First-principles data

Q: What does LAK ΔSCF on r²SCAN geometries give for an O atom (bonded to 1 W at 2.10 Å and 2 Hf at 2.13 to 2.17 Å; 2.5 Å from the defect's centre; 2.2 Å into the monoclinic HfO2(010) from the electrode's outer plane) at an O vacancy (3.9 Å into the monoclinic HfO2(010) from the electrode's outer plane) in a stack of W(110)/monoclinic HfO2(010)/W(110) with an excess of 5.6 O atoms nm⁻² (remark: atoms' shifts narrowly missed their lab check; one small model of the interface; includes a wider rearrangement of the stack; the oxide's binding energies are probably too high)?
A: The O 1s XPS peak position in binding energy (EF = 0, calibrated to one measured peak) is 529.97 eV.

Q: What does HSE06 ΔSCF on r²SCAN+rVV10 geometries give for an O atom (in C5H7O2; bonded to C, and to Al of the surface; accepting an H bond from O; O-C 1.28 Å, O-surface Al 1.86 Å) of reacted acetylacetone (enol) (split into C5H7O2 (on Al) and H (on O)) on hydroxylated α-Al2O3(1-102) substrate with 4.1 × 10¹⁴ terminal and 4.1 × 10¹⁴ bridging OH groups per cm² (coverage 0.82 per nm²) (remark: other products may be lower)?
A: The BE(O 1s) relative to E_vac of the surface prior to adsorption (single-line experimental calibration) is 536.89 eV and the XPS chemical shift of O 1s from the substrate component is 1.13 eV.

Q: What does PBEsol ΔSCF on r²SCAN+rVV10 geometries give for an O atom (in C4H12NO3Si; bonded to O and Si) of the adsorbed product of the step O-SiMe2(NMe2)* + O3 → O-SiMe(NMe2)(OOOMe)* (earlier: SiMe2(NMe2)2 binds at O-H and loses NMe2 as HNMe2) on α-cristobalite SiO2 (101) with silanol number αOH = 4.9 nm⁻² (single silanols) (coverage 0.61 per nm²) (remark: its lab check passed, but had no case like this; the product may have lower forms; less sure, as electrons probably drifted into a level that the hole pulls down)?
A: The BE(O 1s) relative to E_vac of the surface prior to adsorption (single-line experimental calibration) is 537.76 eV and the XPS chemical shift of O 1s from the substrate component is -0.18 eV.

Task: estimate the PBEsol ΔSCF on r²SCAN+rVV10 geometries result for an O atom (bonded to C, and to Hf of the surface; accepting an H bond from N) of intact adsorbed HCOOH on aminated m-HfO2(001) with 3.8 bridging NH2/nm² and 3.8 bridging OH/nm² (coverage 0.95 per nm²) (remark: its lab check passed, but had no case like this; the surface is metastable, as it has a lower form; at best metastable, as a reacted form is lower; less sure, as electrons probably drifted into a level that the hole pulls down).
Answer: BE(O 1s) relative to E_vac of the surface prior to adsorption (single-line experimental calibration) 537.75 eV and XPS chemical shift of O 1s from the substrate component 2.94 eV